Simulation summary

a search for surface states (r2SCAN+rVV10) run on Cd2 Hg1 S1 Se2 (Cmc21) (remark: may differ on a face or cut of like energy) finished: calculated band gap narrowing due to unoccupied surface states = 0.00 eV, calculated extent of occupied surface states into the band gap = 0.00 eV, calculated energy range of the band gap covered by surface states = 0.00 eV
a search for surface states (r2SCAN) run on Ag2 S4 Si1 Zn1 (Pc) finished: calculated band gap narrowing due to unoccupied surface states = 0.00 eV, calculated extent of occupied surface states into the band gap = 0.06 eV, calculated energy range of the band gap covered by surface states = 0.06 eV
a search for surface states (r2SCAN) run on Ca1 Ga2 O7 Sb2 (R32) finished: calculated band gap narrowing due to unoccupied surface states = 0.00 eV, calculated extent of occupied surface states into the band gap = 0.00 eV, calculated energy range of the band gap covered by surface states = 0.00 eV
a search for surface states (r2SCAN) run on Ho3ScO6 (R-3) (remark: may differ on a face or cut of like energy; 4f levels left out) finished: calculated band gap narrowing due to unoccupied surface states = 1.03 eV, calculated extent of occupied surface states into the band gap = 0.70 eV, calculated energy range of the band gap covered by surface states = 1.73 eV
a search for surface states (r2SCAN) run on Cu1 Ga1 S1 Te1 (Cc) (remark: may differ on a face or cut of like energy) finished: calculated band gap narrowing due to unoccupied surface states = 0.00 eV, calculated extent of occupied surface states into the band gap = 0.00 eV, calculated energy range of the band gap covered by surface states = 0.00 eV
a search for surface states (r2SCAN+rVV10) run on Ag2 Ba1 Te2 (Pnma) (remark: may differ on a face or cut of like energy) finished: calculated band gap narrowing due to unoccupied surface states = 0.00 eV, calculated extent of occupied surface states into the band gap = 0.00 eV, calculated energy range of the band gap covered by surface states = 0.00 eV
a search for surface states (r2SCAN+rVV10) run on Ag1 Cd1 In1 Se3 (Cm) (remark: may differ on a face or cut of like energy) finished: calculated band gap narrowing due to unoccupied surface states = 0.00 eV, calculated extent of occupied surface states into the band gap = 0.00 eV, calculated energy range of the band gap covered by surface states = 0.00 eV
a search for surface states (r2SCAN) run on barium chlorate (Ba(ClO3)2) (Fdd2) (remark: may differ on a face or cut of like energy) finished: calculated band gap narrowing due to unoccupied surface states = 0.13 eV, calculated extent of occupied surface states into the band gap = 0.11 eV, calculated energy range of the band gap covered by surface states = 0.24 eV
a search for surface states (r2SCAN+rVV10) run on Ag2 Cd1 S1 Sn1 Te3 (Cm) (remark: may differ on a face or cut of like energy; a learned potential puts a cut that couldn't be used 0.09 J/m² lower; a narrow gap among heavy atoms, without spin-orbit coupling) finished: calculated band gap narrowing due to unoccupied surface states = 0.00 eV, calculated extent of occupied surface states into the band gap = 0.00 eV, calculated energy range of the band gap covered by surface states = 0.00 eV
a search for surface states (r2SCAN+rVV10) run on strontium zirconium selenide (SrZrSe3) (Pnma) finished: calculated band gap narrowing due to unoccupied surface states = 0.00 eV, calculated extent of occupied surface states into the band gap = 0.00 eV, calculated energy range of the band gap covered by surface states = 0.00 eV
a search for surface states (r2SCAN) run on As1 Bi1 Ca2 O6 (Cmc21) (remark: may differ on a face or cut of like energy) finished: calculated band gap narrowing due to unoccupied surface states = 0.21 eV, calculated extent of occupied surface states into the band gap = 0.00 eV, calculated energy range of the band gap covered by surface states = 0.21 eV
a search for surface states (r2SCAN+rVV10) run on CuZn2InSe4 (I-42m) (remark: may differ on a face or cut of like energy) finished: calculated band gap narrowing due to unoccupied surface states = 0.00 eV, calculated extent of occupied surface states into the band gap = 0.09 eV, calculated energy range of the band gap covered by surface states = 0.09 eV